First-principles data

WC run on CaRu2As2 (I4/mmm) (remark: doubtful: it includes the strain energy of another functional's geometry) finished: formation energy = -0.64 eV per atom
PBEsol run on Ba4H3N3Sr2 (C2/m) finished: longitudinal speed of sound in a polycrystal = 3.591 km/s, transverse speed of sound in a polycrystal = 2.076 km/s, elastic Debye temperature = 249.4 K
PBEsol run on Zr6SnBi2 (P-62m) finished: density of states within about 0.2 eV of the Fermi level = 0.446 states/eV per atom, shear modulus (Hill average) = 43.71 GPa, Young's modulus (Hill average) = 116.0 GPa, elastic constant C11 = 174.3 GPa, elastic constant C12 = 97.64 GPa, elastic constant C13 = 79.41 GPa
r2SCAN run on HfSe4Ti (Pc) (remark: doubtful) finished: mean electron effective mass = 1.72 electron masses